Computed values

Calculations on a single Al adatom on Ir(110) with transition-state theory on PBEsol (remark: the same calculation in r2SCAN+rVV10 missed its lab check on barriers) yield a hop frequency per pathway in the easiest direction at 25 °C of 9.9e+06 s⁻¹, a hop frequency per pathway in the easiest direction at 100 °C of 1.2e+08 s⁻¹, a hop frequency per pathway in the easiest direction at 250 °C of 2.2e+09 s⁻¹ and a hop frequency per pathway in the easiest direction at 400 °C of 1.1e+10 s⁻¹.
Calculations on the reaction PH2* + H* → PH* + H2(g) (elimination from an adsorbed fragment; the group's H leaves with the other site's H) at neighbouring atoms of two dimers in one row (Ge-PH2 and Ge-H) on otherwise H-covered Ge(001) with a (2×1) reconstruction (2.56 nm² simulation cell) with HSE06-D3(BJ)//r2SCAN+rVV10 (remark: not checked against measurements; a spin crossing wasn't calculated) yield a ΔE‡ of 2.12 eV.
Calculations on the point defect P_Ga in zinc blende gallium monophosphide (charge -1, spin 1/2, about C3v symmetry, nucleus: Ga with 4 P at 2.32 to 2.38 Å, 4.66 Å from the atom with the most spin, mean of 3 alike) with DD-PBE0 on HSE06 geometries (remark: the isotropic part lacks core polarization) yield a ⁶⁹Ga isotropic hyperfine coupling of -3.89 MHz and a b(⁶⁹Ga) (axial hf term, A∥ = a + 2b) of 0.32 MHz.
Calculations on the reaction Ti(CH3)2Cp2* → Ti(CH2)(CH3)Cp2* + H* on Si-terminated C54-TiSi2(111) precovered with 5.5 I per nm² (periodic surface cell of 1.82 square nanometres) with harmonic transition-state theory on rev-vdW-DF2 (remark: this method missed its lab check on clean surfaces' barriers; the layer rearranges into a higher form than its reference, and a lower one may exist; may be too fast, as any rise to the separated fragments isn't counted) yield a base-10 logarithm of the reaction probability per incident gas molecule at 300 °C, if not blocked by the layer of -12.4.
Calculations on the nearest metal to an H on metal at interstitial H (charge -1) in amorphous In-Ga-Zn oxide (In:Ga:Zn = 2:3:1) with LAK ΔSCF on r2SCAN geometries (remark: not checked against measurements; a learned potential made the glass; most sites include a lasting rearrangement of the glass; most sites probably have a lower form) yield a 1σ of the Ga 2p CLS (N = 15 sites with Ga as that atom) of 0.26 eV.
With HSE06 hybrid DFT, we obtain for S on N's site next to S on N's site in wurtzite AlN (P63mc) (charge -1, spin 1/2, about Cs symmetry, nucleus: N with 4 Al at 1.85 to 1.91 Å, 3.25 Å from the atom with the most spin) a site-projected net spin of p character (PAW sphere) of 0.027 electrons.
With HSE06 on r2SCAN+rVV10 geometries, we obtain for the P21/c monoclinic phase of Hf0.5Zr0.5O2 with Lu dopants at 6.25% of cation sites and charge-neutralizing O vacancies at 1.56% of sites (in-plane lattice fixed to the polar phase's (111) plane at +2% biaxial strain, most stable orientation of this phase, one Hf15Zr15Lu2O63 special quasirandom structure) (remark: not checked against measurements) a ΔE vs. polar Pca21 film of -2.0 meV per formula unit.
Calculations on Sn_C–Mg_C in carbon (Fd-3m, no. 227) (charge +2, spin 1, about C3v symmetry, nucleus: Mg with 9 C at 1.82 to 2.05 Å and 1 Sn at 2.25 Å, part of the defect, 3.73 Å from the atom with the most spin) with DD-PBE0 on HSE06 geometries (remark: probably depends on the cell's size; the isotropic part lacks core polarization) yield an A_iso(²⁵Mg) of 1.45 MHz and a ²⁵Mg axial hyperfine parameter b (A∥ = a + 2b) of 0.54 MHz.
Calculations on atomic H coadsorbed with a pre-existing CO adlayer (3.0 nm⁻²) on Si-terminated Mo3Si(110) (periodic surface cell of 1.35 square nanometres) with rev-vdW-DF2 yield a minimum adsorbate–surface H–Mo distance of 1.92 Å.
With r2SCAN ΔSCF on HSE06 geometries, we obtain for a Si atom (bonded to 3 O at 1.62 to 1.67 Å and 1 Si at 2.50 Å; 1.4 Å from the defect's centre; 2.4 Å into the amorphous SiO2 from the Si0.5Ge0.5/SiO2 interface at the channel's upper face) at an O vacancy (charge 0; 2.3 Å into the amorphous SiO2 from the Si0.5Ge0.5/SiO2 interface at the channel's upper face) in a stack of HfO2/SiO2 on Si0.5Ge0.5(001) strained to Si (remark: atoms' shifts narrowly missed their lab check; one small model of the interface; the alloy is an ordered stand-in; the frozen core made Si's shifts 12% too large in test molecules) a ΔBE (Si 2p, same atom, with defect minus without) of -0.77 eV.
Calculations on W migration by the vacancy mechanism in Ru2Al3 (I4/mmm) (on Ru's site, paired with a vacancy of Ru) with r2SCAN meta-GGA (remark: not checked against measurements; an upper bound; activation energies built on it missed their lab check) yield an in-plane migration barrier, (001) plane of 3.27 eV, an Em (3D), upper bound of 6.88 eV and a maximum saddle-point energy of the dopant-moving jumps, with the lowest dopant–vacancy pair as zero of 2.74 eV.
Calculations on the reaction AlCl3* → AlCl2* + Cl* on Al-terminated Al3Ti(110) precovered with 8.6 CH3 per nm² (1.4 nm² cell) with harmonic transition-state theory on r2SCAN+rVV10//rev-vdW-DF2 (remark: the same calculation in rev-vdW-DF2 missed its lab check on clean surfaces' barriers; the surface itself rearranges; the layer rearranges into a lower form than its reference; an adsorbed state may be short-lived; the layer has a lower arrangement that the search missed; the barrier may be far too high, as the path may not begin at the reactant's lowest pose; counts from the reactant's rearranged layer; the top may be too high, as its layer is in a higher form than the reactant's; the layer is metastable; only an estimate, as no saddle converged; may be too fast, as any rise to the separated fragments isn't counted) yield a log10 of the forward rate constant in s⁻¹ at 200 °C of -8.8, a log10 of the forward rate constant in s⁻¹ at 300 °C of -5.3 and a log10 of the forward rate constant in s⁻¹ at 400 °C of -2.8.
With HSE06 on r2SCAN geometries, we obtain for a Zn atom (bonded to 4 O at 1.94 to 2.04 Å) in amorphous indium zinc oxide with an atomic In:Zn ratio of 1:5 (undefected host, quenched structure no. 6) (remark: such values missed their lab check; a learned potential made the glass) a nuclear quadrupole coupling constant C_Q of ⁶⁷Zn of 12.8 MHz.
With LAK on r2SCAN geometries, we obtain for an O atom (bonded to 3 In; 3.95 Å from the defect) at interstitial H (charge -1; as a hydroxyl; nearest metals Zn at 2.4 Å, Zn at 2.4 Å, In at 2.6 Å, In at 2.7 Å and Ga at 3.1 Å) in amorphous In-Ga-Zn-O (In:Ga:Zn = 5:1:6) (remark: such values missed their lab check; a learned potential made the glass; it may ionize in a larger cell; metals trap two of the electrons, and in HSE06 such forms are almost never as stable as charge +1) a ¹⁷O QCC (C_Q) of 4.57 MHz.
Calculations on Si-terminated HfSi(210) (lattice constants b < c < a) with adsorbed SiHBr with rev-vdW-DF2 yield a shortest adsorbate-surface Si-Si bond length of 2.67 Å, a minimum adsorbate–surface Si–Hf distance of 2.69 Å, a minimum adsorbate–surface H–Hf distance of 2.09 Å, a minimum adsorbate–surface Br–Hf distance of 2.74 Å, a Si–H bond distance in the adsorbate of 1.58 Å and a Si–Br bond distance in the adsorbate of 2.57 Å.
Calculations on diffusion of the pair of substitutional Al and a vacancy on Hf sites in bulk monoclinic HfO2 (Q = -5) with DFT (PBEsol) (remark: the same calculation in r2SCAN missed its lab check; no finite-size charge correction) yield an activation barrier for migration of 2.97 eV.